{"compound": "second activated complex formed as HF splits the scandium–nitrogen bond of Sc(OH)₂(H₂O)-NHSc(OH)₂(H₂O) (a cluster mimicking ScN) in aqueous solution", "system": "3 further explicit waters, etchant at 1 mol/L, a path on which the metal first binds the new group; at this point: Sc-N breaks and H transfer", "method": "ωB97M-V/SMD//B3LYP-D4", "Sc-N Wiberg bond order (bond to the leaving group)": 0.12, "intrinsic atomic orbital charge on the central Sc [e]": 1.42, "intrinsic atomic orbital charge on the leaving N [e]": -1.03}
{"compound": "the first intermediate in the aqueous cleavage of the Sc-N bond of Sc(OH)2(H2O)-NHSc(OH)2(H2O) (a cluster model of ScN) by H2O2 (keeping its O-O bond)", "system": "3 further explicit waters, etchant at 1 mol/L, a path on which the metal first binds the new group; at this point: with the bond whole and a new group other than water on the metal", "method": "ωB97M-V/SMD//B3LYP-D4", "Sc-N Wiberg bond order (bond to the leaving group)": 0.48, "intrinsic atomic orbital charge on the central Sc [e]": 1.37, "intrinsic atomic orbital charge on the leaving N [e]": -1.01}